Computed values

## LiBaAs (space group P-6m2)
r²SCAN and r²SCAN+rVV10 results
remark: signs depend on the cell's orientation
electronic part of the linear electro-optic coefficient r22: -3.43 pm/V

## ZnIn2Te4 (zinc indium telluride) (space group I-42m)
r²SCAN and r²SCAN+rVV10 results
remark: signs depend on the cell's orientation
electronic part of the linear electro-optic coefficient r41: 5.10 pm/V
electronic part of the linear electro-optic coefficient r63: 5.14 pm/V

## CdC7H2O6·3H2O (space group P1)
DFT-r2SCAN results
remark: signs depend on the cell's orientation
electronic part of the linear electro-optic coefficient r33: -1.33 pm/V
electronic part of the linear electro-optic coefficient r22: 0.71 pm/V
electronic part of the linear electro-optic coefficient r13: 0.00 pm/V
electronic part of the linear electro-optic coefficient r53: -0.22 pm/V
electronic part of the linear electro-optic coefficient r32: 0.16 pm/V
electronic part of the linear electro-optic coefficient r23: 0.13 pm/V

## Al3O3(PO4) (space group R3m)
DFT-r2SCAN results
remark: signs depend on the cell's orientation
electronic part of the linear electro-optic coefficient r22: 0.26 pm/V
electronic part of the linear electro-optic coefficient r13: 0.07 pm/V
electronic part of the linear electro-optic coefficient r51: 0.07 pm/V
electronic part of the linear electro-optic coefficient r33: -0.43 pm/V

## AgCuSc2O4 (space group P-6m2)
DFT-r2SCAN results
remark: signs depend on the cell's orientation
electronic part of the linear electro-optic coefficient r22: 0.09 pm/V

## BiAlTeO6 (space group P312)
DFT-r2SCAN results
remark: signs depend on the cell's orientation
electronic part of the linear electro-optic coefficient r22: 0.70 pm/V
electronic part of the linear electro-optic coefficient r41: 0.00 pm/V

## KPrSiS4 (space group P21)
r²SCAN and r²SCAN+rVV10 results
remark: signs depend on the cell's orientation
electronic part of the linear electro-optic coefficient r32: 0.38 pm/V
electronic part of the linear electro-optic coefficient r12: 0.29 pm/V
electronic part of the linear electro-optic coefficient r52: -0.09 pm/V
electronic part of the linear electro-optic coefficient r22: -0.39 pm/V
electronic part of the linear electro-optic coefficient r43: 0.31 pm/V
electronic part of the linear electro-optic coefficient r61: 0.31 pm/V

## Li4Be3(PO4)3Cl (space group P-43n)
DFT-r2SCAN results
remark: signs depend on the cell's orientation
electronic part of the linear electro-optic coefficient r41: -0.32 pm/V

## CaSc2TiO6 (space group R3)
DFT-r2SCAN results
remark: signs depend on the cell's orientation
electronic part of the linear electro-optic coefficient r11: -0.62 pm/V
electronic part of the linear electro-optic coefficient r33: 0.02 pm/V
electronic part of the linear electro-optic coefficient r51: -0.22 pm/V
electronic part of the linear electro-optic coefficient r13: -0.21 pm/V
electronic part of the linear electro-optic coefficient r22: 0.21 pm/V
electronic part of the linear electro-optic coefficient r41: 0.00 pm/V

## NaSrP (space group P-62m)
r²SCAN and r²SCAN+rVV10 results
remark: signs depend on the cell's orientation
electronic part of the linear electro-optic coefficient r11: -1.53 pm/V

## SnOF2 (space group Pca21)
r²SCAN and r²SCAN+rVV10 results
remark: signs depend on the cell's orientation
electronic part of the linear electro-optic coefficient r23: 0.43 pm/V
electronic part of the linear electro-optic coefficient r13: -0.06 pm/V
electronic part of the linear electro-optic coefficient r33: -1.37 pm/V
electronic part of the linear electro-optic coefficient r42: 0.37 pm/V
electronic part of the linear electro-optic coefficient r51: -0.07 pm/V

## Si2Te3S (space group Cm)
r²SCAN and r²SCAN+rVV10 results
remark: signs depend on the cell's orientation
electronic part of the linear electro-optic coefficient r11: 1.65 pm/V
electronic part of the linear electro-optic coefficient r33: -1.26 pm/V
electronic part of the linear electro-optic coefficient r31: 0.95 pm/V
electronic part of the linear electro-optic coefficient r42: -0.72 pm/V
electronic part of the linear electro-optic coefficient r23: -0.43 pm/V
electronic part of the linear electro-optic coefficient r13: -0.02 pm/V

## BaSrAuBi (space group F-43m)
r²SCAN and r²SCAN+rVV10 results
remark: signs depend on the cell's orientation
electronic part of the linear electro-optic coefficient r41: 0.52 pm/V

## MgIn2O4 (magnesium indium oxide) (space group P4122)
DFT-r2SCAN results
remark: signs depend on the cell's orientation
electronic part of the linear electro-optic coefficient r41: 0.00 pm/V

## MgCd2S3 (space group Imm2)
DFT-r2SCAN results
remark: signs depend on the cell's orientation
electronic part of the linear electro-optic coefficient r13: 1.57 pm/V
electronic part of the linear electro-optic coefficient r51: 1.58 pm/V
electronic part of the linear electro-optic coefficient r42: -1.57 pm/V
electronic part of the linear electro-optic coefficient r23: -1.57 pm/V
electronic part of the linear electro-optic coefficient r33: -0.02 pm/V

## BaSrCu2Se2F2 (space group P4mm)
DFT-r2SCAN results
remark: signs depend on the cell's orientation
electronic part of the linear electro-optic coefficient r13: 0.59 pm/V
electronic part of the linear electro-optic coefficient r33: 0.02 pm/V
electronic part of the linear electro-optic coefficient r51: 0.85 pm/V

## 3R-tungsten disulfide
r²SCAN and r²SCAN+rVV10 results
remark: signs depend on the cell's orientation
electronic part of the linear electro-optic coefficient r33: 1.07 pm/V
electronic part of the linear electro-optic coefficient r22: 0.52 pm/V
electronic part of the linear electro-optic coefficient r51: 0.14 pm/V
electronic part of the linear electro-optic coefficient r13: 0.06 pm/V

## Ag2MgSiTe4 (space group I-42m)
r²SCAN and r²SCAN+rVV10 results
remark: signs depend on the cell's orientation
electronic part of the linear electro-optic coefficient r63: 5.39 pm/V
electronic part of the linear electro-optic coefficient r41: 4.82 pm/V

## Cs2Ba2(CO3)3 (space group I213)
DFT-r2SCAN results
remark: signs depend on the cell's orientation
electronic part of the linear electro-optic coefficient r41: 0.14 pm/V

## MgHfO3 (magnesium hafnate) (space group R3c)
DFT-r2SCAN results
remark: signs depend on the cell's orientation
electronic part of the linear electro-optic coefficient r33: 1.57 pm/V
electronic part of the linear electro-optic coefficient r22: -0.42 pm/V
electronic part of the linear electro-optic coefficient r51: -0.18 pm/V
electronic part of the linear electro-optic coefficient r13: -0.18 pm/V

## Zn2TaN3 (space group Cmc21)
DFT-r2SCAN results
remark: signs depend on the cell's orientation
electronic part of the linear electro-optic coefficient r33: -2.27 pm/V
electronic part of the linear electro-optic coefficient r42: 0.87 pm/V
electronic part of the linear electro-optic coefficient r51: 0.94 pm/V
electronic part of the linear electro-optic coefficient r23: 0.89 pm/V
electronic part of the linear electro-optic coefficient r13: 0.92 pm/V

## CuPt-ordered GaAlAs2
DFT-r2SCAN results
remark: signs depend on the cell's orientation
electronic part of the linear electro-optic coefficient r22: 2.16 pm/V
electronic part of the linear electro-optic coefficient r33: -2.29 pm/V
electronic part of the linear electro-optic coefficient r13: 1.44 pm/V
electronic part of the linear electro-optic coefficient r51: 1.47 pm/V

## half-Heusler LiZnAs (space group F-43m)
DFT-r2SCAN results
remark: signs depend on the cell's orientation
electronic part of the linear electro-optic coefficient r41: 4.24 pm/V

## Li4Ga3Si3O12Cl sodalite
DFT-r2SCAN results
remark: signs depend on the cell's orientation
electronic part of the linear electro-optic coefficient r41: -0.41 pm/V

## TeSO4 (space group Cc)
DFT-r2SCAN results
remark: signs depend on the cell's orientation
electronic part of the linear electro-optic coefficient r11: -1.32 pm/V
electronic part of the linear electro-optic coefficient r53: -0.93 pm/V
electronic part of the linear electro-optic coefficient r51: -0.74 pm/V
electronic part of the linear electro-optic coefficient r13: -0.77 pm/V
electronic part of the linear electro-optic coefficient r31: -0.83 pm/V
electronic part of the linear electro-optic coefficient r21: 0.07 pm/V

## Li7SbO6 (space group R3)
DFT-r2SCAN results
remark: signs depend on the cell's orientation
electronic part of the linear electro-optic coefficient r13: -0.06 pm/V
electronic part of the linear electro-optic coefficient r33: -0.26 pm/V
electronic part of the linear electro-optic coefficient r11: -0.06 pm/V
electronic part of the linear electro-optic coefficient r41: 0.00 pm/V
electronic part of the linear electro-optic coefficient r22: 0.17 pm/V
electronic part of the linear electro-optic coefficient r51: -0.06 pm/V

## BaTe3 (space group P-421m)
r²SCAN and r²SCAN+rVV10 results
remark: signs depend on the cell's orientation
electronic part of the linear electro-optic coefficient r63: 1.85 pm/V
electronic part of the linear electro-optic coefficient r41: 1.55 pm/V

## HgGeS (space group P3m1)
r²SCAN and r²SCAN+rVV10 results
remark: signs depend on the cell's orientation
electronic part of the linear electro-optic coefficient r22: 1.66 pm/V
electronic part of the linear electro-optic coefficient r33: 0.22 pm/V
electronic part of the linear electro-optic coefficient r51: -0.19 pm/V
electronic part of the linear electro-optic coefficient r13: -0.14 pm/V

## Cu2ZnSiTe3S (space group Cm)
DFT-r2SCAN results
remark: signs depend on the cell's orientation
electronic part of the linear electro-optic coefficient r42: -5.35 pm/V
electronic part of the linear electro-optic coefficient r23: -5.56 pm/V
electronic part of the linear electro-optic coefficient r13: 2.78 pm/V
electronic part of the linear electro-optic coefficient r51: 2.47 pm/V
electronic part of the linear electro-optic coefficient r33: -1.85 pm/V
electronic part of the linear electro-optic coefficient r53: 1.22 pm/V

## wurtzite-stannite Cu2ZnGeS4 (space group Pmn21)
DFT-r2SCAN results
remark: signs depend on the cell's orientation
electronic part of the linear electro-optic coefficient r33: -3.20 pm/V
electronic part of the linear electro-optic coefficient r23: 0.83 pm/V
electronic part of the linear electro-optic coefficient r42: 0.81 pm/V
electronic part of the linear electro-optic coefficient r51: -0.07 pm/V
electronic part of the linear electro-optic coefficient r13: -0.08 pm/V

## Li3GaSiO5 (space group Pna21)
DFT-r2SCAN results
remark: signs depend on the cell's orientation
electronic part of the linear electro-optic coefficient r33: 0.30 pm/V
electronic part of the linear electro-optic coefficient r42: -0.08 pm/V
electronic part of the linear electro-optic coefficient r23: -0.08 pm/V
electronic part of the linear electro-optic coefficient r51: 0.07 pm/V
electronic part of the linear electro-optic coefficient r13: 0.08 pm/V

## BaGa2GeS6 (BGGS) (space group P1)
DFT-r2SCAN results
remark: signs depend on the cell's orientation
electronic part of the linear electro-optic coefficient r11: 2.13 pm/V
electronic part of the linear electro-optic coefficient r33: 1.01 pm/V
electronic part of the linear electro-optic coefficient r22: 1.42 pm/V
electronic part of the linear electro-optic coefficient r43: -1.60 pm/V
electronic part of the linear electro-optic coefficient r21: -1.13 pm/V
electronic part of the linear electro-optic coefficient r12: 1.21 pm/V